Calculated properties

* amorphous In-Ga-Zn oxide (In:Ga:Zn = 3:2:1), O atom (neighbours In at 2.03 Å (which has 5 O), In at 2.07 Å (6 O), In at 2.09 Å (5 O)), defect-free, quenched sample 1: r²SCAN (remark: not checked against measurements; a learned potential made the glass) initial-state O 1s binding-energy shift (relative to its element's mean in the defect-free film) -0.29 eV
* non-crystalline In–Ga–Zn oxide with [In]:[Ga]:[Zn] = 10:1:1, O atom (bonded to 2 In and 1 Ga; 3.73 Å from the defect) at an O vacancy (charge 0; the missing O was bonded to 4 In; nearest metals In at 1.7 Å, In at 2.3 Å, In at 2.6 Å, In at 2.7 Å and Ga at 3.4 Å): r²SCAN (remark: not checked against measurements; a learned potential made the glass; it may ionize in a larger cell; with the core hole its sign may differ) initial-state O 1s binding-energy shift (relative to its element's mean in the defect-free film) -0.02 eV, initial-state O 1s binding-energy shift (relative to the same atom without the defect) 0.00 eV
* amorphous InGaZnO4 quenched at 3 K/ps, O atom (bonded to 1 In, 2 Ga and 1 Zn; 2.80 Å from the defect) at an O vacancy holding two H (charge +2; as one H on metal and a hydroxyl; the missing O was bonded to 1 In, 1 Ga and 2 Zn; nearest metals Ga at 1.9 Å, Zn at 2.1 Å, Zn at 2.5 Å, In at 2.6 Å and Ga at 3.5 Å): r²SCAN (remark: not checked against measurements; a learned potential made the glass; includes a lasting rearrangement of the glass; without the cell's charged background, about 0.2 eV higher per unit of positive charge; with the core hole its sign may differ) initial-state O 1s binding-energy shift (relative to its element's mean in the defect-free film) 0.41 eV, initial-state O 1s binding-energy shift (relative to the same atom without the defect) 0.07 eV
* non-crystalline In–Ga–Zn oxide with [In]:[Ga]:[Zn] = 3:1:2, O atom (bonded to 3 Ga; 3.04 Å from the defect) at interstitial H (charge -1; as a hydroxyl; nearest metals Ga at 2.5 Å, In at 2.8 Å, Zn at 2.8 Å, Zn at 3.2 Å and Ga at 3.3 Å): r²SCAN (remark: not checked against measurements; a learned potential made the glass; it may ionize in a larger cell; metals trap two of the electrons, and in HSE06 such forms are almost never as stable as charge +1; without the cell's charged background, about 0.2 eV higher per unit of positive charge; with the core hole its sign may differ) initial-state O 1s binding-energy shift (relative to its element's mean in the defect-free film) 0.81 eV, initial-state O 1s binding-energy shift (relative to the same atom without the defect) 0.00 eV
* amorphous In-Zn oxide (In:Zn = 1:3), O atom (bonded to 1 In and 3 Zn; 3.17 Å from the defect) at interstitial H (charge -1; as a hydroxyl; nearest metals In at 2.3 Å, Zn at 2.4 Å, Zn at 2.6 Å, In at 2.7 Å and Zn at 2.7 Å): r²SCAN (remark: not checked against measurements; a learned potential made the glass; it may ionize in a larger cell; metals trap two of the electrons, and in HSE06 such forms are almost never as stable as charge +1; without the cell's charged background, about 0.2 eV higher per unit of positive charge; with the core hole its sign may differ) initial-state O 1s binding-energy shift (relative to its element's mean in the defect-free film) 0.79 eV, initial-state O 1s binding-energy shift (relative to the same atom without the defect) 0.18 eV
* non-crystalline In–Ga–Zn oxide with [In]:[Ga]:[Zn] = 1:1:4, O atom (bonded to 2 In and 1 Zn; 3.79 Å from the defect) at interstitial H (charge -1; as a hydroxyl; nearest metals Zn at 2.5 Å, Zn at 2.6 Å, In at 2.7 Å, In at 2.8 Å and Zn at 2.9 Å): r²SCAN (remark: not checked against measurements; a learned potential made the glass; it may ionize in a larger cell; metals trap two of the electrons, and in HSE06 such forms are almost never as stable as charge +1; without the cell's charged background, about 0.2 eV higher per unit of positive charge; with the core hole its sign may differ) initial-state O 1s binding-energy shift (relative to its element's mean in the defect-free film) -0.13 eV, initial-state O 1s binding-energy shift (relative to the same atom without the defect) 0.30 eV
* In-Zn-O in the amorphous phase (In:Zn at. ratio 1:2), O atom (bonded to 1 In and 3 Zn; 2.83 Å from the defect) at an O vacancy (charge +2; the missing O was bonded to 2 In and 2 Zn; nearest metals In at 2.2 Å, Zn at 2.3 Å, Zn at 2.4 Å, In at 2.6 Å and Zn at 3.4 Å): r²SCAN (remark: not checked against measurements; a learned potential made the glass; includes a lasting rearrangement of the glass; without the cell's charged background, about 0.2 eV higher per unit of positive charge; with the core hole its sign may differ) initial-state O 1s binding-energy shift (relative to its element's mean in the defect-free film) 0.21 eV, initial-state O 1s binding-energy shift (relative to the same atom without the defect) 0.43 eV
* In-Ga-O in the amorphous phase (In:Ga at. ratio 1:5), O atom (bonded to 3 Ga; 3.45 Å from the defect) at interstitial H (charge -1; as a hydroxyl; nearest metals Ga at 2.5 Å, Ga at 2.5 Å, Ga at 2.7 Å, Ga at 3.0 Å and Ga at 3.1 Å): r²SCAN (remark: not checked against measurements; a learned potential made the glass; metals trap two of the electrons, and in HSE06 such forms are almost never as stable as charge +1; includes a lasting rearrangement of the glass; without the cell's charged background, about 0.2 eV higher per unit of positive charge; with the core hole its sign may differ) initial-state O 1s binding-energy shift (relative to its element's mean in the defect-free film) -0.07 eV, initial-state O 1s binding-energy shift (relative to the same atom without the defect) -0.11 eV
* am-In2O3, O atom (bonded to 4 In; 3.88 Å from the defect) at an O vacancy (charge +2; the missing O was bonded to 3 In; nearest metals In at 2.4 Å, In at 2.6 Å, In at 2.8 Å, In at 3.8 Å and In at 3.9 Å): r²SCAN (remark: not checked against measurements; a learned potential made the glass; without the cell's charged background, about 0.2 eV higher per unit of positive charge; with the core hole its sign may differ) initial-state O 1s binding-energy shift (relative to its element's mean in the defect-free film) 0.85 eV, initial-state O 1s binding-energy shift (relative to the same atom without the defect) 0.15 eV
* amorphous In-Ga-Zn oxide (In:Ga:Zn = 3:1:1), O atom (bonded to 3 In and 1 Ga; 2.60 Å from the defect) at an O vacancy (charge 0; the missing O was bonded to 2 In and 1 Zn; nearest metals In at 2.0 Å, Zn at 2.1 Å, In at 2.6 Å, In at 2.7 Å and Ga at 3.4 Å): r²SCAN (remark: not checked against measurements; a learned potential made the glass; it may ionize in a larger cell; with the core hole its sign may differ) initial-state O 1s binding-energy shift (relative to its element's mean in the defect-free film) 0.98 eV, initial-state O 1s binding-energy shift (relative to the same atom without the defect) 0.10 eV
* amorphous Ga2O3, O atom (bonded to 3 Ga; 2.91 Å from the defect) at an O vacancy holding one H (charge +1; as H on metal; the missing O was bonded to 3 Ga; nearest metals Ga at 1.9 Å, Ga at 2.2 Å, Ga at 2.3 Å, Ga at 3.3 Å and Ga at 3.7 Å): r²SCAN (remark: not checked against measurements; a learned potential made the glass; without the cell's charged background, about 0.2 eV higher per unit of positive charge; with the core hole its sign may differ) initial-state O 1s binding-energy shift (relative to its element's mean in the defect-free film) 0.36 eV, initial-state O 1s binding-energy shift (relative to the same atom without the defect) 0.11 eV
* non-crystalline In–Ga–Zn oxide with [In]:[Ga]:[Zn] = 1:2:1, O atom (bonded to 3 Ga; 2.82 Å from the defect) at interstitial H (charge +1; as a hydroxyl; nearest metals Ga at 2.4 Å, Ga at 2.4 Å, Ga at 2.7 Å, Ga at 2.8 Å and Ga at 3.2 Å): r²SCAN (remark: not checked against measurements; a learned potential made the glass; includes a lasting rearrangement of the glass; without the cell's charged background, about 0.2 eV higher per unit of positive charge; with the core hole its sign may differ) initial-state O 1s binding-energy shift (relative to its element's mean in the defect-free film) 0.02 eV, initial-state O 1s binding-energy shift (relative to the same atom without the defect) 0.21 eV
* amorphous In-Ga-Zn oxide (In:Ga:Zn = 1:3:2), O atom (bonded to 1 In, 1 Ga and 2 Zn; 3.21 Å from the defect) at interstitial H (charge +1; as a hydroxyl; nearest metals Zn at 2.4 Å, In at 2.4 Å, Zn at 2.5 Å, Zn at 2.7 Å and Zn at 2.7 Å): r²SCAN (remark: not checked against measurements; a learned potential made the glass; without the cell's charged background, about 0.2 eV higher per unit of positive charge; with the core hole its sign may differ) initial-state O 1s binding-energy shift (relative to its element's mean in the defect-free film) 0.15 eV, initial-state O 1s binding-energy shift (relative to the same atom without the defect) 0.33 eV
* amorphous In-Ga-Zn oxide (In:Ga:Zn = 5:1:6), O atom (bonded to 4 In; 3.00 Å from the defect) at an O vacancy holding one H (charge +1; as H on metal; the missing O was bonded to 3 In; nearest metals In at 2.1 Å, In at 2.3 Å, In at 2.6 Å, In at 2.9 Å and In at 3.3 Å): r²SCAN (remark: not checked against measurements; a learned potential made the glass; without the cell's charged background, about 0.2 eV higher per unit of positive charge; with the core hole its sign may differ) initial-state O 1s binding-energy shift (relative to its element's mean in the defect-free film) 0.67 eV, initial-state O 1s binding-energy shift (relative to the same atom without the defect) 0.01 eV
* In-Ga-O in the amorphous phase (In:Ga at. ratio 1:1), O atom (bonded to 2 In and 2 Ga; 2.88 Å from the defect) at an O vacancy (charge 0; the missing O was bonded to 3 In; nearest metals In at 1.7 Å, In at 1.9 Å, In at 2.6 Å, Ga at 3.4 Å and Ga at 3.5 Å): r²SCAN (remark: not checked against measurements; a learned potential made the glass; with the core hole its sign may differ) initial-state O 1s binding-energy shift (relative to its element's mean in the defect-free film) 0.73 eV, initial-state O 1s binding-energy shift (relative to the same atom without the defect) -0.02 eV
* non-crystalline In–Ga–Zn oxide with [In]:[Ga]:[Zn] = 4:2:3, O atom (bonded to 1 In, 1 Ga and 1 Zn; 3.11 Å from the defect) at an O vacancy (charge 0; the missing O was bonded to 2 In and 2 Ga; nearest metals Ga at 1.5 Å, Ga at 1.9 Å, In at 2.4 Å, In at 2.5 Å and Zn at 3.5 Å): r²SCAN (remark: not checked against measurements; a learned potential made the glass; it may ionize in a larger cell; with the core hole its sign may differ) initial-state O 1s binding-energy shift (relative to its element's mean in the defect-free film) -0.23 eV, initial-state O 1s binding-energy shift (relative to the same atom without the defect) 0.06 eV
* non-crystalline In–Ga–Zn oxide with [In]:[Ga]:[Zn] = 1:1:2, O atom (bonded to 1 In, 1 Ga and 1 Zn; 2.77 Å from the defect) at an O vacancy (charge 0; the missing O was bonded to 2 Ga and 1 Zn; nearest metals Ga at 1.4 Å, Ga at 1.4 Å, Zn at 2.1 Å, In at 3.1 Å and Zn at 3.2 Å): r²SCAN (remark: not checked against measurements; a learned potential made the glass; with the core hole its sign may differ) initial-state O 1s binding-energy shift (relative to its element's mean in the defect-free film) -0.31 eV, initial-state O 1s binding-energy shift (relative to the same atom without the defect) 0.03 eV
* HfO2 layer on the (0001) surface of GaN, model's only O atom bonded to three Hf and one Ga in the amorphous HfO2 in a stack: PBEsol on HSE06 geometries (remark: atoms' shifts narrowly missed their lab check; one small model of the interface) initial-state O 1s binding-energy shift (relative to the mean line inside the amorphous HfO2) 0.50 eV
* non-crystalline In–Ga–Zn oxide with [In]:[Ga]:[Zn] = 1:4:1, O atom (bonded to 3 Ga; 3.86 Å from the defect) at interstitial H (charge +1; as a hydroxyl; nearest metals Ga at 2.5 Å, Zn at 2.5 Å, In at 3.0 Å, Ga at 3.4 Å and In at 3.4 Å): r²SCAN (remark: not checked against measurements; a learned potential made the glass; without the cell's charged background, about 0.2 eV higher per unit of positive charge; with the core hole its sign may differ) initial-state O 1s binding-energy shift (relative to its element's mean in the defect-free film) 0.21 eV, initial-state O 1s binding-energy shift (relative to the same atom without the defect) 0.02 eV
* non-crystalline In–Ga–Zn oxide with [In]:[Ga]:[Zn] = 4:1:1, O atom (bonded to 2 In, 1 Ga and 1 Zn; 2.70 Å from the defect) at interstitial H (charge +1; as a hydroxyl; nearest metals Zn at 2.4 Å, In at 2.5 Å, In at 2.6 Å, In at 2.7 Å and In at 2.7 Å): r²SCAN (remark: not checked against measurements; a learned potential made the glass; without the cell's charged background, about 0.2 eV higher per unit of positive charge; with the core hole its sign may differ) initial-state O 1s binding-energy shift (relative to its element's mean in the defect-free film) 0.07 eV, initial-state O 1s binding-energy shift (relative to the same atom without the defect) 0.00 eV
* non-crystalline In–Ga–Zn oxide with [In]:[Ga]:[Zn] = 2:1:1, O atom (bonded to 1 In, 1 Ga and 2 Zn; 2.81 Å from the defect) at interstitial H (charge -1; as H on metal; nearest metals In at 1.8 Å, Ga at 2.6 Å, Zn at 2.7 Å, Zn at 2.7 Å and In at 2.7 Å): r²SCAN (remark: not checked against measurements; a learned potential made the glass; usually not the lowest form at this charge; includes a lasting rearrangement of the glass; without the cell's charged background, about 0.2 eV higher per unit of positive charge; with the core hole its sign may differ) initial-state O 1s binding-energy shift (relative to its element's mean in the defect-free film) -0.39 eV, initial-state O 1s binding-energy shift (relative to the same atom without the defect) -0.19 eV
* non-crystalline In–Ga–Zn oxide with [In]:[Ga]:[Zn] = 1:3:6, O atom (bonded to 4 Zn; 2.87 Å from the defect) at an O vacancy (charge 0; the missing O was bonded to 4 Zn; nearest metals Zn at 1.6 Å, Zn at 1.7 Å, Zn at 1.8 Å, Zn at 1.9 Å and Zn at 2.7 Å): r²SCAN (remark: not checked against measurements; a learned potential made the glass; with the core hole its sign may differ) initial-state O 1s binding-energy shift (relative to its element's mean in the defect-free film) -0.14 eV, initial-state O 1s binding-energy shift (relative to the same atom without the defect) 0.04 eV
* non-crystalline In–Ga–Zn oxide with [In]:[Ga]:[Zn] = 5:1:3, O atom (bonded to 2 In, 1 Ga and 1 Zn; 3.04 Å from the defect) at an O vacancy holding one H (charge +1; as H on metal; the missing O was bonded to 2 In and 2 Zn; nearest metals Zn at 1.7 Å, In at 2.5 Å, In at 2.7 Å, Zn at 2.8 Å and Ga at 3.1 Å): r²SCAN (remark: not checked against measurements; a learned potential made the glass; includes a lasting rearrangement of the glass; without the cell's charged background, about 0.2 eV higher per unit of positive charge; with the core hole its sign may differ) initial-state O 1s binding-energy shift (relative to its element's mean in the defect-free film) 0.05 eV, initial-state O 1s binding-energy shift (relative to the same atom without the defect) 0.03 eV
* In-Zn-O in the amorphous phase (In:Zn at. ratio 1:1), O atom (bonded to 1 In and 3 Zn; 3.65 Å from the defect) at an O vacancy holding two H (charge +2; as one H on metal and a hydroxyl; the missing O was bonded to 2 In and 1 Zn; nearest metals Zn at 1.9 Å, In at 2.0 Å, In at 2.3 Å, In at 3.2 Å and In at 3.4 Å): r²SCAN (remark: not checked against measurements; a learned potential made the glass; without the cell's charged background, about 0.2 eV higher per unit of positive charge; with the core hole its sign may differ) initial-state O 1s binding-energy shift (relative to its element's mean in the defect-free film) 0.43 eV, initial-state O 1s binding-energy shift (relative to the same atom without the defect) 0.05 eV
* amorphous Ga-Zn oxide (Ga:Zn = 1:1), O atom (bonded to 2 Ga and 1 Zn; 3.23 Å from the defect) at an O vacancy (charge 0; the missing O was bonded to 1 Ga and 3 Zn; nearest metals Zn at 1.5 Å, Ga at 1.7 Å, Zn at 1.8 Å, Zn at 2.5 Å and Ga at 3.3 Å): r²SCAN (remark: not checked against measurements; a learned potential made the glass; with the core hole its sign may differ) initial-state O 1s binding-energy shift (relative to its element's mean in the defect-free film) 0.19 eV, initial-state O 1s binding-energy shift (relative to the same atom without the defect) -0.12 eV
* amorphous Ga-Zn oxide (Ga:Zn = 5:1), O atom (bonded to 2 Ga and 1 Zn; 3.61 Å from the defect) at interstitial H (charge -1; as H on metal; nearest metals Ga at 1.5 Å, Ga at 2.0 Å, Ga at 3.2 Å, Zn at 3.3 Å and Ga at 3.6 Å): r²SCAN (remark: not checked against measurements; a learned potential made the glass; usually not the lowest form at this charge; includes a lasting rearrangement of the glass; without the cell's charged background, about 0.2 eV higher per unit of positive charge; with the core hole its sign may differ) initial-state O 1s binding-energy shift (relative to its element's mean in the defect-free film) -0.42 eV, initial-state O 1s binding-energy shift (relative to the same atom without the defect) 0.00 eV
* non-crystalline In–Ga–Zn oxide with [In]:[Ga]:[Zn] = 2:2:1, O atom (bonded to 1 In and 2 Ga; 3.10 Å from the defect) at interstitial H (charge -1; as H on metal; nearest metals In at 1.9 Å, In at 2.0 Å, Zn at 2.5 Å, Ga at 2.7 Å and Zn at 3.1 Å): r²SCAN (remark: not checked against measurements; a learned potential made the glass; usually not the lowest form at this charge; includes a lasting rearrangement of the glass; without the cell's charged background, about 0.2 eV higher per unit of positive charge; with the core hole its sign may differ) initial-state O 1s binding-energy shift (relative to its element's mean in the defect-free film) 0.21 eV, initial-state O 1s binding-energy shift (relative to the same atom without the defect) 0.13 eV
* non-crystalline In–Ga–Zn oxide with [In]:[Ga]:[Zn] = 2:1:2, O atom (bonded to 2 In and 1 Zn; 3.90 Å from the defect) at interstitial H (charge -1; as H on metal; nearest metals Ga at 1.7 Å, Ga at 1.8 Å, In at 2.7 Å, Zn at 3.0 Å and Ga at 3.3 Å): r²SCAN (remark: not checked against measurements; a learned potential made the glass; usually not the lowest form at this charge; without the cell's charged background, about 0.2 eV higher per unit of positive charge; with the core hole its sign may differ) initial-state O 1s binding-energy shift (relative to its element's mean in the defect-free film) -0.49 eV, initial-state O 1s binding-energy shift (relative to the same atom without the defect) -0.11 eV
* non-crystalline In–Ga–Zn oxide with [In]:[Ga]:[Zn] = 2:3:1, O atom (bonded to 3 Ga; 3.78 Å from the defect) at interstitial H (charge +1; as a hydroxyl; nearest metals Ga at 2.4 Å, In at 2.6 Å, In at 2.9 Å, Zn at 3.0 Å and Ga at 3.1 Å): r²SCAN (remark: not checked against measurements; a learned potential made the glass; includes a lasting rearrangement of the glass; without the cell's charged background, about 0.2 eV higher per unit of positive charge; with the core hole its sign may differ) initial-state O 1s binding-energy shift (relative to its element's mean in the defect-free film) 0.23 eV, initial-state O 1s binding-energy shift (relative to the same atom without the defect) 0.27 eV